Calculated properties

We ran ωB97M-V/SMD//B3LYP-D4 on the Si-C bond-breaking step in the wet etch of Si(OH)3-CH3 (low-k organosilicate glass cluster model) by aqueous F⁻ with NH4⁺ (3 extra explicit H2O, [preassociated etchant] = 1 M, associative mechanism) (remark: this method missed its lab check) and found that its free energy of the pre-reaction complex with respect to the isolated reactants at 25 °C is 13.2 kJ/mol, its first transition-state free energy referenced to the reactants at infinite separation (silicon–fluorine bond formation, 25 °C) is 53.3 kJ/mol, its ΔG(separated reactants → intermediate adduct) at 25 °C is 39.9 kJ/mol, its Gibbs energy at 25 °C of the second transition state, where the Si–C bond is cleaved and hydrogen is transferred, referenced to infinitely separated reactants is 164.0 kJ/mol and its Gibbs energy ΔG of the post-reactive complex relative to the reactants at infinite separation (25 °C) is -66.4 kJ/mol.

We ran PBE0-D3(BJ)/SMD//B3LYP-D4 on the cleavage of the Si–O bond by aqueous OH⁻ in the Si(OH)3-OSi(OH)3 cluster model of SiO2 (4 additional explicit H₂O, etchant at 1 mol L⁻¹, associative reaction path) (remark: this method missed its lab check) and found that its free energy of the pre-reaction complex with respect to the isolated reactants at 25 °C is -40.8 kJ/mol, its Gibbs free energy of the first transition state (Si-O bond formation and 2 H transfers) relative to the separated reactants at 25 °C is 25.5 kJ/mol, its ΔG(separated reactants → intermediate adduct) at 25 °C is 3.2 kJ/mol, its ΔG of TS2 vs. separated reactants (Si–O cleavage, 25 °C) is 22.6 kJ/mol and its Gibbs energy ΔG of the post-reactive complex relative to the reactants at infinite separation (25 °C) is -21.1 kJ/mol.

When the aqueous oxidation of the Ge-Si bond of GeH(SiH3)2-SiH3 (a cluster model of SiGe) by H2O2 (3 further explicit waters, etchant at 1 mol/L, one-step oxidation) is calculated with ωB97M-V/SMD//B3LYP-D4 (remark: this method missed its lab check), the free energy of the pre-reaction complex with respect to the isolated reactants at 25 °C is 29.0 kJ/mol, the Gibbs energy of the transition state relative to the separated reactants (Ge-O forms, Si-O forms, Ge-Si breaks, O-O breaks and 4 H transfers, 25 °C) is 129.8 kJ/mol and the Gibbs energy ΔG of the post-reactive complex relative to the reactants at infinite separation (25 °C) is -389.7 kJ/mol.

When Si-Si bond scission (Si cluster model: Si(SiH3)2(OH)-SiH3, etchant: 2 × HF, solvent: water) (3 extra explicit H2O, [preassociated etchant] = 1 M, associative mechanism) is calculated with r2SCAN-D4/SMD//B3LYP-D4 (remark: this method missed its lab check), the free energy of the pre-reaction complex with respect to the isolated reactants at 25 °C is 24.7 kJ/mol, the Gibbs free energy of the first transition state (Si-F bond formation and 3 H transfers) relative to the separated reactants at 25 °C is 63.6 kJ/mol, the relative free energy ΔG of the adduct IM1 at 25 °C (separated reactants taken as zero) is 58.0 kJ/mol, the free energy of the second transition state (Si–Si bond breaking) with respect to the isolated reactants at 25 °C is 104.6 kJ/mol, the Gibbs free energy of the second intermediate (bond cleaved, new group on the central atom) relative to the separated reactants at 25 °C is 86.1 kJ/mol and the Gibbs energy ΔG of the post-reactive complex relative to the reactants at infinite separation (25 °C) is -73.8 kJ/mol.

We ran ωB97M-V/SMD//B3LYP-D4 on the aqueous cleavage of the Si-C bond of SiF3-CH3 (a cluster model of a low-k organosilicate) by HF (1 further explicit water, etchant at 1 mol/L, associative path) (remark: this method missed its lab check) and found that its free energy of the pre-reaction complex with respect to the isolated reactants at 25 °C is 27.0 kJ/mol, its ΔG(separated reactants → intermediate adduct) at 25 °C is 49.4 kJ/mol, its Gibbs energy of the second transition state relative to the separated reactants (Si-O forms, Si-C breaks and H transfer, 25 °C) is 145.9 kJ/mol and its Gibbs energy ΔG of the post-reactive complex relative to the reactants at infinite separation (25 °C) is -57.4 kJ/mol.

We ran r2SCAN-D4/SMD//B3LYP-D4 on Si–O bond scission by the OH⁻ ion in water for the SiH3–OSiH3 cluster model of hydrogen silsesquioxane (HSQ) (3 additional explicit H₂O, etchant at 1 mol L⁻¹, associative reaction path) (remark: this method missed its lab check) and found that its free energy of the pre-reaction complex with respect to the isolated reactants at 25 °C is 35.9 kJ/mol, its ΔG(separated reactants → intermediate adduct) at 25 °C is 6.6 kJ/mol, its ΔG of TS2 vs. separated reactants (Si–O cleavage, 25 °C) is 18.1 kJ/mol and its Gibbs energy ΔG of the post-reactive complex relative to the reactants at infinite separation (25 °C) is -13.7 kJ/mol.

When aqueous Si-Cl scission on post-halogen-etch Si (Si(SiH3)3-Cl cluster) with F⁻ as the attacking species (3 additional explicit H₂O, etchant at 1 mol L⁻¹, associative reaction path) is calculated with ωB97M-V/SMD//B3LYP-D4 (remark: this method missed its lab check), the free energy of the pre-reaction complex with respect to the isolated reactants at 25 °C is 29.4 kJ/mol, the ΔG(separated reactants → intermediate adduct) at 25 °C is -23.9 kJ/mol and the Gibbs energy ΔG of the post-reactive complex relative to the reactants at infinite separation (25 °C) is -35.7 kJ/mol.

We ran PBE0-D3(BJ)/SMD//B3LYP-D4 on the aqueous cleavage of the Sn-O bond of Sn(OH)3-OGa(OH)2(H2O) (a cluster model of an oxide of In, Ga, Zn or Sn, such as IGZO or ITO) by H2O2 (keeping its O-O bond) (3 further explicit waters, etchant at 1 mol/L, a path on which the metal first binds the new group) (remark: this method missed its lab check; includes the metal's uptake of water; the metal may hold too few waters; forms with a further bridge, which can be much lower, were left out) and found that its free energy of the pre-reaction complex with respect to the isolated reactants at 25 °C is -53.8 kJ/mol, its first transition-state free energy referenced to the reactants at infinite separation (tin–oxygen bond formation, 25 °C) is -7.4 kJ/mol, its Gibbs free energy of the first intermediate (bond intact, new non-water ligand on the metal) relative to the separated reactants at 25 °C is -16.5 kJ/mol, its ΔG(TS2, 2 H transfers) vs. separated reactants at 25 °C is -15.9 kJ/mol, its relative Gibbs energy ΔG of INT2 (bond uncleaved, incoming non-water group bound to the metal, 25 °C, separated reactants as zero) is -56.8 kJ/mol and its G_rel of the 3rd TS (2 H transfers, T = 25 °C, separated reactants as reference) is -12.6 kJ/mol.

When the aqueous cleavage of the Ge-H bond of GeH(GeH3)(OH)-H (a cluster model of germanium) by OH⁻ (3 further explicit waters, etchant at 1 mol/L, associative path) is calculated with ωB97M-V/SMD//B3LYP-D4 (remark: this method missed its lab check), the free energy of the pre-reaction complex with respect to the isolated reactants at 25 °C is 17.0 kJ/mol, the G(TS1) − G(separated reactants) for Ge–O bond formation with H transfer at 25 °C is 39.9 kJ/mol, the relative free energy ΔG of the adduct IM1 at 25 °C (separated reactants taken as zero) is 31.1 kJ/mol, the ΔG of TS2 vs. separated reactants (Ge–H cleavage, 25 °C) is 105.7 kJ/mol, the Gibbs free energy of the second intermediate (bond cleaved, new group on the central atom) relative to the separated reactants at 25 °C is 88.7 kJ/mol and the G_rel of the 3rd TS (H transfer, T = 25 °C, zero at separated reactants) is 94.9 kJ/mol.

When the aqueous oxidation of the Si-Ge bond of SiH(SiH3)2-GeH3 (a cluster model of SiGe) by H2O2 (3 further explicit waters, etchant at 1 mol/L, multistep oxidation) is calculated with PBE0-D3(BJ)/SMD//B3LYP-D4 (remark: this method missed its lab check), the free energy of the pre-reaction complex with respect to the isolated reactants at 25 °C is 31.1 kJ/mol, the ΔG(separated reactants → intermediate adduct) at 25 °C is 102.3 kJ/mol, the Gibbs energy of the second transition state relative to the separated reactants (Ge-O forms, Si-Ge breaks, O-O breaks and 2 H transfers, 25 °C) is 122.9 kJ/mol and the Gibbs energy ΔG of the post-reactive complex relative to the reactants at infinite separation (25 °C) is -362.2 kJ/mol.

We ran PBE0-D3(BJ)/SMD//B3LYP-D4 on Hf(OH)2F–OHf(OH)3 + H2O (aqueous Hf–O cleavage, HfO2 cluster model) (hydrolysis in pure water, 3 additional explicit water molecules) (remark: this method missed its lab check; includes the metal's uptake of water; the metal may hold too few waters; forms with a further bridge, which can be much lower, were left out) and found that its free energy of the pre-reaction complex with respect to the isolated reactants at 25 °C is -92.1 kJ/mol, its relative Gibbs free energy of the Hf–O cleavage TS at 25 °C (separated reactants = 0) is -41.1 kJ/mol and its Gibbs energy ΔG of the post-reactive complex relative to the reactants at infinite separation (25 °C) is -59.1 kJ/mol.

We ran r2SCAN-D4/SMD//B3LYP-D4 on the aqueous cleavage of the Si-O bond of SiF3-OSO2OH (a cluster model of SiO2 in sulfuric acid) by OH⁻ (3 additional explicit H₂O, etchant at 1 mol L⁻¹, associative reaction path) (remark: this method missed its lab check) and found that its free energy of the pre-reaction complex with respect to the isolated reactants at 25 °C is -135.2 kJ/mol, its relative free energy ΔG of the adduct IM1 at 25 °C (separated reactants taken as zero) is -167.6 kJ/mol, its ΔG of TS2 vs. separated reactants (H transfer, 25 °C) is -155.7 kJ/mol, its Gibbs free energy of the second intermediate (adduct) relative to the separated reactants at 25 °C is -177.4 kJ/mol, its G_rel of the 3rd TS (Si-O bond-breaking step, T = 25 °C, zero at isolated reactants) is -158.5 kJ/mol and its Gibbs energy ΔG of the post-reactive complex relative to the reactants at infinite separation (25 °C) is -181.0 kJ/mol.